Calculated properties

At the r²SCAN level, tetragonal Al3Co4Sc (No. 123) shows a largest spin moment within a sphere of 0.75 μB and a best other order less best altermagnet of -4.7 meV per magnetic atom. According to r²SCAN, Sc4RhAg3 (P4/mmm) has a nearest neighbours (Sc–Rh) of 2.82 Å and a nearest neighbours (Sc–Ag) of 2.94 Å. At the r2SCAN+rVV10 level, LaMnInTe3 (Cmcm) shows an energy above hull of 105 meV/atom, a cohesive energy of 3.94 eV/atom, a density of 5.63 g/cm³ and a formation energy with spin-orbit coupling of -0.962 eV/atom. According to r2SCAN+U, cubic NiLi6F8 (No. 225) has a mean Bader charge (Li) of 0.92 e, a mean Bader charge (Ni) of 1.42 e and a mean Bader charge (F) of -0.86 e.